According to ωB97M-V/SMD//B3LYP-D4 with no outer waters, aqueous [Hf(C2H4NO2)2(OH)3]⁻ (pentagonal bipyramidal, singlet, ligand bound by 2 amine N and 2 carboxyl O; ligand, in any protonation state: glycinate) has a q<sub>IAO</sub>(Hf) of 1.62 e, a mean intrinsic atomic orbital charge per glycinate ligand of -0.51 e, an average OH ligand charge (IAO) of -0.54 e and an intrinsic atomic orbital (IAO) charge of the most positive hydrogen of 0.384 e.